DFT results

We ran r2SCAN on the strontium niobium vanadium oxide SrNb2V2O11 in Cc, monoclinic and found that its net spin moment is 0.00 Bohr magnetons per atom.

When the (110) surface of K2HgGeTe4 in I-42m, tetragonal is calculated with r2SCAN, the surface formation energy is 0.21 J m⁻².

When Ba3SrNiO5 in P4/nmm is calculated with r²SCAN+U, the calculated electronic band gap is 1.74 eV.

We ran r²SCAN+rVV10 on YTh2Sn2S3 in I4/mmm and found that its bulk modulus B_0 is 89 GPa.

We ran phonons alone in r²SCAN, at 300 K on LiMgTi2VC2O3 in R3m, rhombohedral (spin-orbit: if heavy) and found that its intrinsic (phonon-limited) resistivity ρ_e-ph at T = 300 K (r²SCAN plus SOC correction, if any) is 77.38 μΩ-cm and its electron mean free path λ at 300 K (r2SCAN, with any SOC correction) is 3.7 nm.

When the silver aluminum selenide Ag3Al5Se9 in P2_1/c, monoclinic is calculated with r²SCAN+rVV10, the ΔE_f is -0.77 eV per atom.

When intermetallic La2Rh3Ga9 in Cmcm, orthorhombic is calculated with r2SCAN, the shear modulus G is 63 GPa and the Young's modulus E is 160 GPa.

When TiGeO4 in Cmmm (temperature: 300, grain: 20) is calculated with HSE06, the HSE06 BTE lattice thermal conductivity κ_L in the best-conducting direction at 300 K is 27.16 W/m·K, the isotropic average of κ_l at 300 K in the absence of isotopic disorder (HSE06 Boltzmann transport calculation) is 19.07 W/m·K, the Γ_4ph/Γ_total of heat-carrying modes (300 K, BTE, HSE06) is 6.9 %, the phonon mean-free-path at a normalised accumulated thermal conductivity of 0.5 at 300 K (Peierls–Boltzmann equation, HSE06) is 25.0 nm, the phonon thermal conductivity along a at 300 K from the BTE with HSE06 force constants is 15.71 W/m·K and the lattice thermal conductivity along the b axis at 300 K from the Boltzmann transport equation with HSE06 is 13.49 W/m·K.

When the titanium niobium sulfide TiNbS2 in Imm2, orthorhombic is calculated with PBEsol, the ΔE_f is -1.38 eV per atom.

When the strontium nickel oxide SrNiO3 in C2/m, monoclinic (temperature: 300) is calculated with r²SCAN+U+rVV10, the phonon thermal conductivity in the c direction at 300 K from the BTE with r2SCAN+U force constants is 3.47 W/m·K.

We ran r2SCAN on SrLaAlGeO6 in F-43m and found that its calculated electronic band gap is 4.16 eV.

When Zn3ZrTi2N6 in Pna21 is calculated with r²SCANh, of the electrons alone, at long wavelengths, the birefringence Δn is 0.071 and the RI is 2.569.

When the (001) surface of rhodium iridium selenide RhIrSe3 in P2_1/c, monoclinic is calculated with r²SCAN+rVV10, the surface formation energy is 0.95 J m⁻².

We ran r2SCAN on AgGaGe2P4 in I-42m and found that its ΔE_f is -0.12 eV per atom.

When Hg2GeTe4 in P212121 is calculated with r²SCAN+rVV10, the ΔE_f is -0.10 eV per atom.

We ran r2SCAN on intermetallic YTcRu in Imma, orthorhombic and found that its mass density is 8.84 g/cm³, its formation energy with respect to competing phases is 16 meV per atom, its cohesive energy per atom is 5.81 eV per atom and its D(E_F) is 0.84 per eV per atom.

When Cd2SiO4 in R-3 is calculated with r²SCAN0, the calculated E_g^dir is 4.57 eV, the mass density is 5.01 g/cm³ and the formation energy with respect to competing phases is 55 meV per atom.

We ran r2SCAN on the cesium tantalum oxide Cs8Ta6O19 in I4/m, tetragonal and found that its bulk modulus B_0 is 27 GPa.

When the titanium selenide TiSe2 in P6_3/mmc, hexagonal is calculated with r²SCAN+D4, the mass density is 5.00 g/cm³, the formation energy with respect to competing phases is 135 meV per atom and the D(E_F) is 0.08 per eV per atom. Experimentally, TiSe2 (hexagonal, P-3m1) has a density of 5.26 g/cm³.

When the lead cadmium oxide Pb3Cd2O8 in P6_3mc, hexagonal is calculated with r²SCANh, the net spin moment is 0.00 Bohr magnetons per atom.

We ran Boltzmann equation in r²SCAN+U on BiNiO3 in P-1 (temperature: 300) (remark: without scattering by spins) and found that its κ_l,avg at T = 300 K from r²SCAN+U is 3.21 W/m·K, its r2SCAN+U BTE phonon thermal conductivity κ_ph in the direction of poorest heat conduction at 300 K is 2.64 W/m·K and its κ_L,max/κ_L,min at 300 K from the r²SCAN+U phonon BTE is 1.47.

When the (120) surface of CaMn4O5 in I-4 is calculated with r²SCAN+U, the surface formation energy is 1.06 J m⁻².

When BiInSnGeTe6 in R3, rhombohedral is calculated with r²SCAN+rVV10, the calculated electronic band gap is 0.90 eV.

We ran HSE06 on the zirconium tantalum nitride Zr4TaN7 in C2/m, monoclinic (remark: without LO-TO splitting) and found that its highest Γ-point phonon frequency is 787 cm⁻¹.

We ran r2SCAN on the (01-15) surface of intermetallic Ca2Ir3In in R-3m, rhombohedral and found that its surface formation energy is 1.26 J m⁻².

We ran HSE06 on Zn2AuInSn2Te8 in P-4, tetragonal and found that its calculated electronic band gap is 0.93 eV.

We ran the bands' velocities (r²SCAN, with PBEsol's spin-orbit correction) on CrSi2-type TaGe2 and found that its ω_p (r2SCAN + SOC correction, if any) is 3.80 eV.

We ran r²SCAN+rVV10 on the (10-13) surface of ordered W0.5Mo0.5S2 in P-6m2, hexagonal (remark: may be polar) and found that its surface formation energy is 1.39 J m⁻².

We ran r²SCAN+rVV10 on TaOF3 in Immm and found that its bulk modulus B_0 is 86 GPa.

We ran r2SCAN on YGaAl2 in P4/mmm (spin-orbit: if heavy) and found that its ρ_ph(300 K) along the best-conducting direction (r2SCAN, SOC-corrected where applicable) is 11.09 μΩ-cm, its ρ_max/ρ_min over directions (r2SCAN, SOC-corrected where applicable) is 1.13, its electron-phonon resistivity at 77 K in the Ziman approximation is 1.71 μΩ-cm, its phonon-limited TCR at 300 K (r2SCAN, including any SOC correction) is 0.369 % per K, its Drude relaxation time at 300 K (r2SCAN, with any spin-orbit correction) is 10.2 fs and its ω_p (r2SCAN + SOC correction, if any) is 6.32 eV.

We ran r2SCAN on the thorium copper silicide ThCu2Si2 in I4/mmm, tetragonal and found that its bulk modulus B_0 is 138 GPa.

When Hf2IrCuSn2 in I-42d (temperature: 600, bands: hse06, carriers: electrons, doping: 19) is calculated with perturbation theory (r²SCAN), the high-frequency dielectric constant used as input to AMSET is 19.3.